Calculated properties

1. a single Co adatom on Co(0001): RPBE adatom–Co bond length (shortest) at the lowest-barrier diffusion transition state 2.23 Å, z_TS − z_top(clean) for the lowest-barrier hop 1.75 Å, Bader charge at the saddle point of the lowest-barrier hop 0.06 e, magnitude of the adatom's Hirshfeld spin moment at the transition state of the lowest-barrier hop 2.19 μ_B